{"formula": "HfF4(100) slab", "case": "ligand transfer F* + AlCl3 → Cl* + AlFCl2, which hands Cl to a top Hf atom (originally bonded to 6 F), 1.52 nm² cell", "xc": "r2SCAN+rVV10", "remark": "not checked against measurements", "energy of the most strongly bound state found (relative to the separated reactants) [eV]": -2.22, "reaction energy (from the most strongly bound state found to the separated products) [eV]": 2.22}
{"formula": "Li_Ni in a-Ni55W45", "case": "mean over sites", "xc": "RPBE on r2SCAN geometries", "remark": "not checked against measurements; a learned potential made the glass", "substitution energy (against bulk Li and bulk Ni) [eV]": 0.81}
{"formula": "regular Si-Si bond with added H and NH2 near the interface of nitrided SiO2 on Si(001)", "case": "1.2 Å into the Si from interface 1", "xc": "HSE06", "remark": "one site in one model", "net spin moment (charge state 0) [μB]": 0.00}
{"formula": "the reaction Cu(P(CH3)3)Cp(g) + 1/2 HCOOH(g) → Cu(s) + CpH(g) + P(CH3)3(g) + 1/2 CO2(g)", "xc": "ωB97M-V with measured sublimation enthalpies", "remark": "this method missed its lab check", "reaction enthalpy at 298 K [eV]": -0.28}
{"formula": "a-InGaZnO4 (cooling rate 270 K/ps)", "case": "17 O atoms (those within 4 Å of the defect) at an O vacancy with one H 2.7 Å away (charge -1; as H on metal; the missing O was bonded to 1 In, 1 Ga and 1 Zn; the metals nearest to the vacant site are In at 1.3 Å, Ga at 1.6 Å, Zn at 2.7 Å, In at 3.1 Å and Ga at 3.4 Å)", "xc": "r2SCAN", "remark": "not checked against measurements; a learned potential made the glass; metals trap two of the electrons, and in HSE06 such forms are almost never as stable as charge +1; without the cell's charged background, about 0.2 eV higher per unit of positive charge", "mean initial-state O 1s binding-energy shift (relative to the same atoms without the defect) [eV]": -0.01}
{"formula": "Na-In co-doped wurtzite ZnO with 25% Na and 25% In on the cation sites", "case": "stress-free, one quasi-random Zn24Na12In12O48 cell", "xc": "r2SCAN+rVV10", "remark": "not checked against measurements; functionals disagree widely", "electromechanical coupling kt² [%]": 35.3}
{"formula": "a free-standing (001) film of 6 cation layers cut from monoclinic (P21/c) HfO2", "case": "2×1 cell, bare, doped with 1 La for Hf and 1 F for O per 53 Å² cell, dopants in the second cation layer", "xc": "r2SCAN+rVV10", "remark": "not checked against measurements; includes a lasting rearrangement of the host", "mean effective coordination number of La": 6.2, "mean bond length of La [Å]": 2.383, "mean Bader charge of La [e]": 2.18, "mean number of cations bound to F": 3, "mean bond length of F [Å]": 2.290, "mean Bader charge of F [e]": -0.81}
{"formula": "ordered Hf0.5Zr0.5O2", "sg": "Pc", "case": "tantalum–yttrium defect pair (TaHf–YZr), polar orthorhombic phase, Hf and Zr in alternate (001) planes, charge -1, spin 1/2, about C1 symmetry, nucleus: Zr with 7 O at 2.05 to 2.25 Å, 3.46 Å from the atom with the most spin", "xc": "PBEsol on HSE06 geometries", "remark": "hardly checked against measurements for such a metal; the isotropic part lacks core polarization", "axial ⁹¹Zr hyperfine coupling b (A∥ = a + 2b) [MHz]": -0.66}
{"formula": "monoclinic zirconia", "case": "platinum at the zirconium position (PtZr), net spin 0 μB at charge 0 and 1 μB at charge -1", "xc": "DD-r2SCAN", "remark": "one charge is never the lowest (negative U)", "transition level above valence band (0/-1) [eV]": 3.62, "transition level below conduction band (0/-1) [eV]": 2.39}
{"formula": "Q³ α-cristobalite SiO2(101) surface (4.9 SiOH nm⁻²)", "case": "band of the bend of OH bonded to Si (mixed with the Si-O stretch of OH bonded to Si; 2 modes per cell) at the reacting site after the step O-H* + Si(nPr)Cl3 → O-SiCl3* + C3H8, 1.6 nm² cell", "xc": "PBEsol", "remark": "not checked against measurements; the product may have lower forms", "infrared intensity (per cell, field normal to the surface) [km/mol]": 160}
{"formula": "clean amorphous Al2O3 surface", "case": "surface Al atom (bonded to 5 O; 2.4 Å below the adsorbate-free surface's top heavy atom) beside intact adsorbed MeOH, coverage 0.90 per nm²", "xc": "PBEsol ΔSCF on r2SCAN+rVV10 geometries", "remark": "one small patch, and a learned potential made the glass; its calibration, in a metal, may not carry over; at best metastable, as a reacted form is lower", "core-level Al 2p3/2 binding energy (from the vacuum level of the adsorbate-free surface, calibrated to one measured line) [eV]": 80.06}
{"formula": "Sc at the Σ5 (001) twist grain boundary in bcc Mo", "case": "one solute atom per 0.99 nm²", "xc": "PBEsol", "remark": "only its sign in r2SCAN was checked against measurements", "Rice-Wang change in the work of separation per solute atom (negative if embrittling) (solute at its most stable site on either fracture surface) [eV]": -1.29}
{"formula": "anatase TiO2(001) hydroxylated to 4.7 terminal OH groups/nm²", "case": "surface O atom (bonded to H and Ti, and to Ti of the adsorbate; donating an H bond to O; 0.3 Å above the adsorbate-free surface's top heavy atom) beside the adsorbed product of the step O-Ti(OtBu)3* + H2O → O-Ti(OH)(OtBu)2* + tBuOH (earlier: Ti(OtBu)4 binds at O-H and loses OtBu as tBuOH), coverage 0.78 per nm²", "xc": "HSE06 ΔSCF on r2SCAN+rVV10 geometries", "remark": "its lab check passed, but had no case like this; the real surface's full reconstruction is left out; the product may have lower forms", "core-level O 1s binding energy (from the vacuum level of the adsorbate-free surface, calibrated to one measured line) [eV]": 536.99, "core-level O 1s binding-energy shift (relative to the substrate's own line) [eV]": 1.24}
{"formula": "porous OSG low-k dielectric (SiCOH) with Si:CH3 = 3:2 (represented by Si27C18O45H54)", "case": "reaction Si-O + CH3OH → Si-OCH3 + H-O of one molecule with one Si-O bond, at one 1.62 Å bond picked as typical, with the attacked Si bonded to 3 O and 1 C, and the leaving O to 2 Si at an angle of 139° to the bond", "xc": "rev-vdW-DF2 on r2SCAN+rVV10 geometries", "remark": "barely checked against measurements; the glass is a bond-switching model; probably about 0.2 eV too low, to judge by coupled cluster on molecules", "transition-state energy (relative to the free gas and the empty glass) [eV]": 1.47, "activation barrier (from the molecule's lowest state beside the bond) [eV]": 1.86}
{"formula": "amorphous In-Zn oxide (In:Zn = 5:1)", "case": "In atom (bonded to 5 O; to 4 O without the defect; 2.67 Å from the defect) at interstitial H (charge -1; as a hydroxyl; nearest metals Zn at 2.5 Å, In at 2.6 Å, In at 2.6 Å, In at 2.7 Å and In at 3.1 Å)", "xc": "LAK on r2SCAN geometries", "remark": "such values missed their lab check, which had only other elements; a learned potential made the glass; it may ionize in a larger cell; metals trap two of the electrons, and in HSE06 such forms are almost never as stable as charge +1; includes a lasting rearrangement of the glass", "quadrupole coupling C_Q of ¹¹⁵In [MHz]": -190}
{"formula": "amorphous mixed oxide of indium, gallium and zinc in the atomic proportions 10:1:1", "case": "O atom (neighbours Zn at 2.05 Å (which has 4 O), In at 2.21 Å (5 O), In at 2.22 Å (5 O), In at 2.27 Å (5 O); 1.64 Å from the defect) at an O vacancy (charge +2; the missing O was bonded to 2 In and 1 Zn; nearest metals Zn at 1.9 Å, In at 2.2 Å, In at 2.3 Å, In at 3.2 Å and In at 3.5 Å)", "xc": "LAK ΔSCF on r2SCAN geometries", "remark": "not checked against measurements; a learned potential made the glass; without the cell's charged background, about 0.2 eV higher per unit of positive charge", "core-level O 1s binding-energy shift (relative to its element's mean in the defect-free film) [eV]": 0.60}